{"formula": "clean Pt(111)", "case": "Co atom (in C5H5Co; bonded to 5 C, and to 3 Pt of the surface) of the adsorbed product of the step Co(C5H5)(CO)* → Co(C5H5)* + CO* (earlier: CoCp(CO)2 dissociates at its bond to CO), coverage 0.94 per nm²", "xc": "r2SCAN ΔSCF on r2SCAN+rVV10 geometries", "remark": "not checked against measurements; the program warned about the relaxation's electronic state; the product may have lower forms; less sure for a transition metal in a compound", "core-level Co 2p3/2 binding-energy shift (relative to Co bonded to 7 C in gaseous CoCp(CO)2, after adding the adsorbate-free surface's work function) [eV]": -2.25, "initial-state part of the Co 2p3/2 shift (relative to Co bonded to 7 C in gaseous CoCp(CO)2, after adding the adsorbate-free surface's work function) [eV]": 0.94, "final-state (screening) part of the Co 2p3/2 shift (relative to Co bonded to 7 C in gaseous CoCp(CO)2, after adding the adsorbate-free surface's work function) [eV]": -3.19}
{"formula": "clean Co(0001)", "case": "surface Co atom (bonded to 9 Co, and to Cl and Si of the adsorbate; 0.1 Å above the adsorbate-free surface's top heavy atom; one of 2 alike) beside the adsorbed product of the step SiCl4 → SiCl3* + Cl*, coverage 1.19 per nm²", "xc": "PBEsol ΔSCF on r2SCAN+rVV10 geometries", "remark": "its lab check passed, but had no case like this; the product may have lower forms; about the mean of a spin-split line", "ΔBE(Co 2p3/2) vs. the substrate peak [eV]": -0.18}
{"formula": "CoSi2(111) (bare, Si-Co-Si termination)", "case": "surface Co atom (bonded to 7 Si, and to I of the adsorbate; 0.5 Å below the adsorbate-free surface's top heavy atom; one of 2 alike) beside intact adsorbed HfI4, coverage 0.91 per nm²", "xc": "r2SCAN ΔSCF on r2SCAN+rVV10 geometries", "remark": "its lab check passed, but had no case like this; at best metastable, as a reacted form is lower", "ΔBE(Co 2p3/2) vs. the substrate peak [eV]": -0.24, "ΔBE_initial(Co 2p3/2) vs. substrate peak [eV]": -0.09, "ΔBE_final(Co 2p3/2) vs. substrate peak [eV]": -0.15}